First-principles data

formula & space group & functional & lowest zone-center optical phonon frequency (negative if imaginary) [cm⁻¹] \\
\hline
Sc$_{2}$WN$_{4}$ & Fddd, No. 70 & DFT-PBEsol & 74.33 \\